C₂H₆IBi (Pbca, orthorhombic) by DD-PBE0+SOC => calculated smallest direct gap 4.035 eV
Ag₂UO₄ (Cmmm, orthorhombic) by AM05 => calculated smallest direct gap 0.903 eV
Cu₂ZnSiS₄ (Ama2, orthorhombic) by HSE => calculated smallest direct gap 2.437 eV [lab value: Cu2ZnSiS4 (wurtz-stannite, Pmn21): smallest direct gap 3.48 eV (single crystal, E parallel to c, extrapolated to 0 K, piezoreflectance)]
Cd₇STe₆ (I4̄m2, tetragonal), lattice parameters set to Hg₇STe₆ values by HSE => calculated smallest direct gap 1.427 eV
BaAs₂O₆ (C2/c, monoclinic) by r2SCAN0 => calculated smallest direct gap 5.979 eV
AcCd2BiO6 (R3) by r²SCAN => calculated smallest direct gap 1.314 eV
Ge₄Se₃Te (Pm, monoclinic) by rSCAN => calculated smallest direct gap 1.002 eV
Pb₃STeSe (C2/m, monoclinic), -2.4% (100) biaxial strain by LDA => calculated smallest direct gap 0.420 eV
4H-SnS2 (P63mc), at 6 GPa by HSE06+D3(BJ) => calculated smallest direct gap 2.197 eV, median energy of the optical transitions 6.514 eV [lab value: SnS2 (CdI2 type, P-3m1) at ambient pressure: smallest direct gap 2.88 eV (single crystal, forbidden direct transitions, optical absorption)]
KLiTlP (R3m, rhombohedral) by HSE => calculated smallest direct gap 1.468 eV, hole mass (harmonic mean over directions) 0.590 m_e
PdGeO₃ (C2/m, monoclinic) by MVS => calculated smallest direct gap 1.060 eV
Ga4Al4P5As3 (Pmm2) by sX-LDA => calculated smallest direct gap 1.824 eV